DFT results

Ru2GeSi(100) surface [#4], 4.8 Å slab / PBEsol / work function: 4.6 eV